Crystal, Case, Functional, Remark, Result
(111) surface of TiN with a full oxygen overlayer where the next nitrogen layer would lie and hydrogen on every third oxygen atom, "surface Ti atom (bonded to 3 O, and to O and 2 Cl of the adsorbate; 1.1 Å above the adsorbate-free surface's top heavy atom) beside intact adsorbed MoOCl4, coverage 1.08 per nm²", r²SCAN+rVV10, an idealized termination; a bond of the surface opens, shortest bond length Ti-O 1.95 Å; longest bond length Ti-O 2.29 Å; bond length Ti-O (to the adsorbate) 1.91 Å; shortest bond length Ti-Cl (to the adsorbate) 2.39 Å; longest bond length Ti-Cl (to the adsorbate) 2.55 Å
hydroxyl-covered anatase TiO2(001) with a terminal OH density of 4.7 × 10¹⁴ cm⁻², "surface Ti atom (bonded to 4 O, and to 2 F of the adsorbate; 1.6 Å below the adsorbate-free surface's top heavy atom; one of 2 alike) beside reacted MoF6 (split into F5MoO (with O from the slab, on Ti) and F (on Ti)), coverage 0.78 per nm²", r²SCAN+rVV10, the real surface's full reconstruction is left out; other products may be lower, shortest bond length Ti-O 1.76 Å; longest bond length Ti-O 2.01 Å; shortest bond length Ti-F (to the adsorbate) 1.92 Å; longest bond length Ti-F (to the adsorbate) 2.01 Å